Q: What does WC give for hexagonal YPtSn intermetallic (P63mc, #186)?
A: The N(E) within ~0.2 eV of EF is 0.620 states/eV per atom.

Q: What does DFT (PBEsol) give for trigonal VPbAsO6 (P312, #149)?
A: The formation energy is -1.71 eV/atom.

Q: What does vdW-DF3-opt1 give for tetragonal AlCu2BSe4 (I-4, #82)?
A: The lowest optical-branch frequency at the BZ center (negative for an imaginary mode) is 62.95 cm⁻¹.

Task: estimate the DFT (LDA) result for WC-type ZrS (P-6m2) (+2% biaxial strain in the (10-10) plane, other dimensions held).
Answer: lowest optical-branch frequency at the BZ center (negative for an imaginary mode) 288.3 cm⁻¹

Task: estimate the PET-OMAD-S (machine-learned potential) result for monoclinic ordered Mg0.5Hg0.5Se0.25S0.75 (Pm, #6).
Answer: polycrystalline shear wave velocity 1.680 km s⁻¹ and Debye temperature from elastic constants 193.8 K

Q: What does DFT (PBEsol) give for tetragonal PdInSn intermetallic (P42/mmc, #131) (remark: without LO-TO splitting)?
A: The highest phonon wavenumber at q = 0 (without LO–TO splitting) is 170 cm⁻¹.

Q: What does hybrid DFT (HSE06) give for rhombohedral ordered Cd0.2Hg0.4Zn0.4Te (R3m, #160)?
A: The theoretical Eg (direct) is 0.767 eV.

Q: What does DFT (r2SCAN) give for orthorhombic Ti4Mo3Rh intermetallic (Pmmm, #47)?
A: The formation energy is -0.29 eV/atom.

Q: What does DFT (r2SCAN) give for OsGaIn (I4mm) (on the lattice of OsGaAl)?
A: The mean NN distance is 2.590 Å and the average nearest-neighbor distance at the 10-coordinate In site is 2.672 Å.

Q: What does DFT (LDA) give for tetragonal lutetium niobium silicide (LuNbSi) (P4/nmm, #129)?
A: The cell volume per atom is 18.7 A^3/atom.

Task: estimate the HISS+SOC result for BaSrSe2O8 (R-3).
Answer: compression modulus 43 GPa

Task: estimate the DFT (r2SCAN) result for trigonal scandium thallium tin bromide (ScTlSnBr6) (P312, #149) (under uniaxial strain of +0.75% in the [1-100] direction).
Answer: lattice parameter a 7.390 Å, unit-cell parameter c 6.965 Å, ρ_calc 4.299 g/cm^3, mean NN distance 2.772 Å, shortest center-to-vertex distance in the Sc coordination polyhedron 2.664 Å and longest Sc bond length in the first coordination shell 2.668 Å

Task: estimate the MS-PBEl result for tetragonal calcium ruthenium antimonide (CaRu2Sb2) (I4/mmm, #139).
Answer: N(E) within ~0.2 eV of EF 0.338 states/eV per atom

Task: estimate the DFT (r2SCAN) result for orthorhombic In4NAs3 (Amm2, #38).
Answer: lowest optical-branch frequency at the BZ center (negative for an imaginary mode) 39.22 cm⁻¹

Task: estimate the DFT (r2SCAN) result for cubic Mg2La intermetallic (Fd-3m, #227) (remark: doubtful).
Answer: N(E) within ~0.2 eV of EF 0.813 states/eV per atom

Task: estimate the PET-OMat-S (machine-learned potential) result for monoclinic yttrium scandium carbide (YScC) (P2/m, #10).
Answer: formation energy -0.40 eV/atom

Task: estimate the hybrid DFT (HSE06) result for SnZrF6 (Fm-3m).
Answer: theoretical energy band gap 5.67 eV

Q: What does DFT (PBEsol) give for FrOsF6 (R-3m)?
A: The cell volume per atom is 19.7 A^3/atom.

Task: estimate the r2SCAN+D3(BJ) result for orthorhombic Ti2NbAl9 intermetallic (Fmmm, #69).
Answer: N(E) within ~0.4 eV of EF 0.330 states/eV per atom

Q: What does DFT (PBEsol) give for tetragonal iridium silicide (IrSi) (P4/nmm, #129)?
A: The N(E) within ~0.2 eV of EF is 0.632 states/eV per atom and the avg. Fermi velocity vF is 4.826 10⁵ m/s.

Task: estimate the optB88-vdW result for monoclinic Al2InPSb2 (Cm, #8).
Answer: theoretical energy band gap 0.00 eV

Task: estimate the hybrid DFT (HSE06) result for hexagonal RuGa2Al6 intermetallic (P-62m, #189).
Answer: elastic stiffness c33 158.2 GPa, elastic stiffness c44 49.66 GPa, Poisson's ratio (Hill) 0.247, longitudinal sound velocity vl (polycrystalline) 6.235 km s⁻¹, polycrystalline shear wave velocity 3.614 km s⁻¹ and Debye temperature from elastic constants 474.3 K

Task: estimate the PET-OMat-S (machine-learned potential) result for tetragonal barium cobalt gold nitride (Ba2CoAuN) (P4/mmm, #123) (pressurized to 4.5 GPa) (remark: without LO-TO splitting).
Answer: highest phonon wavenumber at q = 0 (without LO–TO splitting) 791 cm⁻¹

Task: estimate the r2SCAN+D3(BJ) result for orthorhombic Sb4Se3 (Pnma, #62) (pressurized to 2 GPa).
Answer: lattice parameter a 9.247 Å, lattice constant b 8.271 Å, unit-cell parameter c 10.64 Å, ρ_calc 5.910 g/cm^3, mean NN distance 2.590 Å and shortest center-to-vertex distance in the Sb coordination polyhedron 2.564 Å

Measurements on BaO (Fm-3m) find a band gap of 4.2 eV (single crystal).
Task: estimate the hybrid DFT (HSE06) result for cubic barium oxide (BaO) (F-43m, #216).
Answer: theoretical energy band gap 3.59 eV

Task: estimate the r2SCAN+rVV10 result for orthorhombic Ru3V3NbTa2Ti3 (Cmm2, #35).
Answer: cell volume per atom 15.0 A^3/atom

Task: estimate the DFT (LDA) result for tetragonal calcium cadmium arsenide (Ca4CdAs) (P4/mmm, #123).
Answer: formation energy -0.55 eV/atom

Q: What does Tersoff (force field) give for rhombohedral ordered Si0.25Ge0.75 (R3m, #160) (biaxially strained by -3% in the (0001) plane)?
A: The cell volume per atom is 20.9 A^3/atom.

Task: estimate the r2SCAN+D3(BJ)-ATM result for SrCaAlNbO6 (F-43m).
Answer: formation energy -3.30 eV/atom

Task: estimate the PET-MAD-S 1.6 (machine-learned potential) result for Y3Sc2InN6 (P2/m).
Answer: polycrystalline shear modulus in the Voigt-Reuss-Hill approximation 112.5 GPa, VRH Young's modulus 274.7 GPa, maximum phonon frequency at Γ (simulation cell) 622.2 cm⁻¹, ΔH_mix relative to Sc5InN6 (P2/m) and Y5InN6 (P2/m) 62.17 meV per atom, Poisson's ratio (Hill) 0.221 and longitudinal sound velocity vl (polycrystalline) 7.386 km s⁻¹

Task: estimate the CAM-B3LYP result for monoclinic potassium lanthanum terbium sulfide (K3LaTb2S6) (C2/m, #12).
Answer: magnetic moment 1.00 μB/atom

Task: estimate the hybrid DFT (HSE06) result for CdZnS2 (R3m) (+3% shear strain between [0001] and [11-20]).
Answer: theoretical energy band gap 2.37 eV